DFT results

* WVC₂ (Pmm2), (100) biaxial strain, ε = -1.5%: r2SCAN density of states within about 0.2 eV of the Fermi energy 0.688 states/eV per atom, average band velocity magnitude at EF 3.190 10⁵ m/s, E_strained − E_unstrained 10.32 meV/atom, avg. in-plane stress (+ = tension) -11.31 GPa
* CdSiN₂ (P6̄m2): r2SCAN+D3(BJ) density of states within about 0.2 eV of the Fermi energy 0.463 states/eV per atom, average band velocity magnitude at EF 3.952 10⁵ m/s
* TiSe (P6₃/mmc): r2SCAN density of states within about 0.2 eV of the Fermi energy 0.557 states/eV per atom, average band velocity magnitude at EF 2.757 10⁵ m/s
* Hf₂V₂Si₃Ge (Pm), using the Ti₂V₂Si₃Ge cell parameters: r2SCAN+rVV10 density of states within about 0.2 eV of the Fermi energy 0.472 states/eV per atom
* NiAuSn₈ (C222), uniaxially strained by +4.5% along [001]: r2SCAN density of states within about 0.2 eV of the Fermi energy 0.405 states/eV per atom
* NbW2Si6 (Fmmm): PBEsol density of states within about 0.2 eV of the Fermi energy 0.272 states/eV per atom
* NbWS₂Se₂ (P3m1), (0001) biaxial strain, ε = +1%: LDA density of states within about 0.2 eV of the Fermi energy 0.477 states/eV per atom
* C7Sn (Cm): LDA density of states within about 0.2 eV of the Fermi energy 0.223 states/eV per atom
* WNb₃ (P4/mmm), ε_biax = +1.6% in the (100) plane, all other strains zero: PW91 density of states within about 0.2 eV of the Fermi energy 1.197 states/eV per atom, E_strained − E_unstrained 11.12 meV/atom, avg. in-plane stress (+ = tension) 6.240 GPa
* MgCuZn₂O₄ (Pm): PBEsol density of states within about 0.2 eV of the Fermi energy 0.437 states/eV per atom, spin polarisation near the Fermi level -70.42 %, largest on-site spin moment 0.560 μB
* SrRuO₃ (I4/mcm): PBEsol density of states within about 0.2 eV of the Fermi energy 0.535 states/eV per atom, spin polarisation near the Fermi level -20.10 %, largest on-site spin moment 0.862 μB [measured: SrRuO3 (perovskite, Pnma): ordered moment 1.4 μB (for Ru, neutron diffraction)]
* alpha-MnS (Fm-3m): PBE (remark: not the ground state) density of states within about 0.2 eV of the Fermi energy 0.497 states/eV per atom, average band velocity magnitude at EF 5.458 10⁵ m/s, spin polarisation near the Fermi level -0.57 %, largest on-site spin moment 4.056 μB [measured: ordered moment 5 μB (α, for Mn, low temperature, neutron diffraction)]
* Ta₂W₂HfC₅ (C2), at p = 8 GPa: PBEsol density of states within about 0.2 eV of the Fermi energy 0.629 states/eV per atom
* TaReS₂Te₂ (P3m1), (0001) biaxial strain, ε = +1.5%: LDA density of states within about 0.2 eV of the Fermi energy 0.834 states/eV per atom
* WMoC (P3m1): LDA density of states within about 0.2 eV of the Fermi energy 0.464 states/eV per atom, average band velocity magnitude at EF 6.583 10⁵ m/s
* LaPt₂Si₂ (P4/nmm), +1.2% [001]/[110] shear strain: PBE density of states within about 0.2 eV of the Fermi energy 0.524 states/eV per atom, E_strained − E_unstrained 0.492 meV/atom, stress in shear 0.846 GPa
* Sr₂ZrNbO₆ (P4/mmm): LAK density of states within about 0.2 eV of the Fermi energy 0.228 states/eV per atom
* W2MoGeSi5 (Cm), +3% uniaxial strain along [001]: PBE density of states within about 0.2 eV of the Fermi energy 0.129 states/eV per atom, E_strained − E_unstrained 12.66 meV/atom, stress along the uniaxial loading direction (positive for tension) 9.685 GPa
* WC-type WN, (0001) biaxial strain, ε = -0.8%: revPBE density of states within about 0.2 eV of the Fermi energy 0.504 states/eV per atom, average band velocity magnitude at EF 7.244 10⁵ m/s
* fluorite-type CoSi₂, uniaxially strained by -1.5% along [110]: r2SCAN density of states within about 0.2 eV of the Fermi energy 0.313 states/eV per atom, average band velocity magnitude at EF 7.959 10⁵ m/s
* K₃Sr (Pm3̄m): PBEsol density of states within about 0.2 eV of the Fermi energy 1.049 states/eV per atom, average band velocity magnitude at EF 5.115 10⁵ m/s
* Ru₇Co (Amm2): LDA density of states within about 0.2 eV of the Fermi energy 0.943 states/eV per atom
* NbWMo₅ (Fmm2), +1.6% strain along the [001] axis, no transverse cell relaxation: PBEsol density of states within about 0.2 eV of the Fermi energy 0.525 states/eV per atom, E_strained − E_unstrained 4.646 meV/atom, stress along the uniaxial loading direction (positive for tension) 6.597 GPa
* Be₂Si (Fm3̄m), (001) biaxial strain, ε = +1%: PBEsol density of states within about 0.2 eV of the Fermi energy 0.134 states/eV per atom, E_strained − E_unstrained 0.634 meV/atom, avg. in-plane stress (+ = tension) 1.111 GPa
* ordered Si₀.₅Sn₀.₅ (Cm): RPBE (remark: doubtful) density of states within about 0.2 eV of the Fermi energy 0.066 states/eV per atom
* SnBi₂S₆ (R3), (0001) biaxial strain, ε = -1%: LDA density of states within about 0.2 eV of the Fermi energy 0.473 states/eV per atom
* Li₃Au (Fm3̄m): LDA density of states within about 0.2 eV of the Fermi energy 0.327 states/eV per atom, average band velocity magnitude at EF 7.218 10⁵ m/s, Hill-averaged shear modulus GH 12.04 GPa, polycrystalline Young's modulus (Hill) 33.03 GPa, elastic constant C11 45.51 GPa, elastic constant C12 41.56 GPa
* CoPt₃AgCd₃ (P4mm), using the CoAu₃AgCd₃ cell parameters: PBE density of states within about 0.2 eV of the Fermi energy 0.704 states/eV per atom, spin polarisation near the Fermi level -54.22 %, largest on-site spin moment 1.786 μB
* RuNi₃Ge₄ (Pm), +3.6% strain along the [001] axis, no transverse cell relaxation: r2SCAN density of states within about 0.2 eV of the Fermi energy 0.264 states/eV per atom
* In₂AlAsSb₂ (F222): PBEsol density of states within about 0.2 eV of the Fermi energy 0.405 states/eV per atom
* FeCoPtNi (Pmmm), +3.6% [001]/[010] shear strain: PBEsol density of states within about 0.2 eV of the Fermi energy 0.724 states/eV per atom, spin polarisation near the Fermi level -41.27 %, largest on-site spin moment 2.843 μB, E_strained − E_unstrained 7.606 meV/atom, stress in shear 5.577 GPa
* Pt₂Si (P6̄2m), (0001) biaxial strain, ε = -4.5%: LDA density of states within about 0.2 eV of the Fermi energy 0.218 states/eV per atom